DFT results

Task: estimate the PBEsol result for a monoclinic CrP2(100) slab (space group C2/m, no. 12) (14.1-Å-thick slab).
Answer: DOS near E_F (about ±0.2 eV) 0.394 states/eV per atom

Task: estimate the PBEsol result for Ca substituting for Sr (next to 6 P and 8 Pd) in Sr2Pd3P3 (space group Immm) (12.5% Ca).
Answer: DOS near E_F (about ±0.4 eV) 0.379 states/eV per atom

Q: What does HISS give for the (100) surface of Rb2NiBr5 (space group I4mm) (11.1 Å film)?
A: The electron affinity (EA) is 6.2 eV.

Q: What does HSE06 give for a rhombohedral NiSrSi2(11-20) slab (space group R3m, no. 160) (3.9-Å-thick slab) (remark: doubtful)?
A: The calculated bandgap is 0.3 eV.